Simulation summary

| crystal | space group | case | theory | remark | result |
|---|---|---|---|---|---|
| amorphous InGaZnO4 | - | O atom (of a hydroxyl; neighbours Zn at 2.00 Å (which has 4 O), Zn at 2.03 Å (4 O), Zn at 2.04 Å (4 O); H at 0.978 Å; 0.98 Å from the defect) at interstitial H (charge +1; as a hydroxyl; nearest metals Zn at 2.3 Å, Zn at 2.6 Å, Zn at 2.6 Å, Zn at 2.7 Å and Ga at 2.8 Å), 1 eV broadening, energy scale calibrated to ZnO's measured peak | r²SCAN with half a core hole | such values missed their lab check; a learned potential made the glass | E$_{onset}$ (O K-edge, σ = 0.25 Mb) 533.87 eV; intensity-weighted mean energy of the O K-edge absorption (528–548 eV) 540.40 eV; O K-edge XANES peak energy (peak 1 of 2) 539.4 eV; O K-edge photoabsorption peak location (no. 2 of 2) 541.4 eV |
| 2H-WSe2 | P63/mmc | interstitial Li | DD-RSH-CAM | - | shortest Li–Se separation, defect charge +1 2.54 Å |
| wurtzite-structure GaN containing 25 at.% magnesium and 12.5 at.% tantalum relative to total cations | - | zero pressure, one Ga$_{30}$Mg$_{12}$Ta$_{6}$N$_{48}$ SQS | r²SCAN+rVV10 | not checked against measurements | thickness coupling coefficient kt² 5.4 % |
| isolated system of one neutral oxygen atom and one neutral magnesium atom | - | lowest-lying state found, classical elastic scattering, repulsive part of the interaction, vs. relative kinetic energy | scalar-relativistic r²SCAN | not checked against measurements | MTCS at 100 eV 1.85 Å²; MTCS at 300 eV 0.927 Å²; MTCS at 1000 eV 0.401 Å²; MTCS at 3000 eV 0.152 Å² |
| vacuum-separated Hf$_{0.5}$Zr$_{0.5}$O$_{2}$ (001) slab containing 6 cation planes and constructed from the non-centrosymmetric orthorhombic structure (space group Pca2_1) | - | polar axis c, Hf and Zr in alternate planes, 1×2 cell, with 2 × (OH⁻ added on the positive face and H⁺ added on the negative face), doped with 2 Y for Hf and 1 O vacancy per 53 Å² cell, dopants in the outermost cation layer at the polarization's positive face | r²SCAN on r²SCAN+rVV10 geometries | the same calculation in r2SCAN+rVV10 missed its lab check; includes a lasting rearrangement of the host; the doped film is only metastable with the dopants in the middle; includes a lasting rearrangement of the host with the dopants in the middle | energy change on moving Y from the middle of the film to this layer (negative if favorable) -0.289 eV per Y |
| HfCp(NMe2)3 adsorbed on Mo(110), with half a layer of O in threefold hollows (2×1) | - | coverage 0.89 per nm², intact | rev-vdW-DF2 | not checked against measurements; at best metastable, as a reacted form is lower in r2SCAN+rVV10 | E$_{ads}$ (negative for stable adsorption) -1.49 eV |
| sapphire (aluminum(III) oxide) | - | complex of a Ge substitutional on Al and an Al monovacancy, charge -1, spin 1/2, about C1 symmetry, nucleus: Ge with 6 O at 1.84 to 1.95 Å, part of the defect, 5.46 Å from the atom with the most spin | hybrid DFT (HSE06) | the isotropic part lacks core polarization | smallest-magnitude principal value of the ⁷³Ge hyperfine tensor 0.10 MHz; ⁷³Ge A-tensor principal component (second largest in magnitude) 0.15 MHz; largest-magnitude principal value of the ⁷³Ge hyperfine tensor 0.15 MHz |
| gas-phase dissociation ZnMe(OSiMe3) → Zn(OSiMe3) + CH3 | - | - | ωB97M-V//ωB97X-D3(BJ) | not checked against measurements | dissociation energy at 0 K 3.31 eV |
| interstitial H near the interface of nitrided SiO2 on 4H-SiC(11-20) | - | 1.5 Å into the amorphous SiO2 from interface 2, bonded to 1 N at charge +1, bonded to 1 Si at charge -1, Fermi level at the VBM of 4H-SiC, against H2 molecules | HISS | one site in one model; not checked against measurements | E^f (q = -1) 3.97 eV |
| initially bare Cu(111), after adsorbing 13.7 F per nm² | - | 0.66 nm² cell | rev-vdW-DF2//r²SCAN+rVV10 | a rebuilt layer, which a real surface needn't reach; r2SCAN+rVV10 missed its lab check on level shifts | electronic work function 6.50 eV; work function change relative to the unmodified surface 1.44 eV |
| zero-bias MIM junction of FE Hf$_{0.5}$Zr$_{0.5}$O$_{2}$(111) (Pca2_1) with Ru(0001) on both sides | - | 6 cation planes thick, ordered alloy, hcp Ru strained to fit the film, abrupt single-domain model, polarization counted from cubic fluorite, with W in place of all the outermost cations and 1 O added for each outermost cation at its top interface, polarized away from the top interface | RPBE on r²SCAN+rVV10 geometries | the same calculation in HSE06 missed its lab check; the film became distorted at an interface | electron barrier Φ$_{e}$ at the interface with negative bound polarization charge 1.57 eV; conduction-band offset from the electrode Fermi level (P toward the interface) 1.78 eV; Φ$_{p}$ (P pointing away from the interface) 2.50 eV; p-type Schottky barrier with polarisation pointing towards the interface 2.29 eV |
| fluorinated monoclinic HfO2(-111), with 18.3 F per nm² | - | one impact of a neutral 25 eV F atom, incident along the normal, on a line that passes 1.14 Å from F 1.0 Å above the top and 1.30 Å from Hf 0.5 Å below the top, slab at 0 K | PBEsol on r²SCAN geometries | not checked against measurements; one trajectory, not a mean | lasting energy change (of the relaxed slab holding the F and whatever left it, at rest, over the untouched slab and the free projectile) -0.92 eV |
| amorphous multicomponent oxide with In, Ga and Zn cations in a mole ratio of 3:1:2 | - | O atom (neighbours Ga at 1.84 Å (which has 4 O), In at 2.08 Å (5 O), In at 2.23 Å (6 O); 3.3 Å from the defect) at an O vacancy holding one H (charge 0; as H on metal; the missing O was bonded to 2 In, 1 Ga and 1 Zn; nearest metals Zn at 1.9 Å, Ga at 2.0 Å, In at 2.1 Å, In at 2.2 Å and Ga at 3.7 Å) | LAK on r²SCAN geometries | not checked against measurements; a learned potential made the glass; it may ionize in a larger cell; this form is never the stable one in HSE06 | A$_{iso}$(¹⁷O) -56.4 MHz; principal value of A(¹⁷O) with the smallest magnitude -49.6 MHz; ¹⁷O HFC tensor principal value of intermediate magnitude -49.8 MHz; ¹⁷O hyperfine coupling A$_{zz}$ (largest-magnitude principal value) -69.6 MHz |
| Ti substituting for Ni at the Σ5 (310)[001] symmetric tilt grain boundary in CsCl-type NiAl | - | one solute atom per 0.78 nm² | DFT (PBEsol) | not checked against measurements | Rice-Wang embrittlement energy per solute atom, signed negative for embrittlers and positive for cohesion enhancers, solute at its lowest-energy site on either fracture surface -0.05 eV |
| alpha-germanium | - | substitutional Pb dopant, charge q = 0, n$_{def}$ = 1×10²⁰ cm⁻³ | r²SCAN + T-matrix and Boltzmann transport | this method missed its lab check | average inverse phonon lifetime due to defects at 0.5 THz 0.050 ns⁻¹; average inverse phonon lifetime due to defects at 1 THz 1.7 ns⁻¹; average inverse phonon lifetime due to defects at 1.5 THz 140 ns⁻¹; average inverse phonon lifetime due to defects at 2 THz 52 ns⁻¹; average inverse phonon lifetime due to defects at 3 THz 42 ns⁻¹; average inverse phonon lifetime due to defects at 4 THz 10 ns⁻¹ |
| InMe3 adsorbed on bare α-MoO3(010) | - | not dissociated, surface concentration 0.77E14 cm-2 | RPBE-D3//r²SCAN+rVV10 | not checked against measurements; the gap nearly closes, so it's sensitive to the cell and method; at best metastable, as a reacted form is lower in r2SCAN+rVV10 | E$_{ads}$ (negative for stable adsorption) -0.46 eV |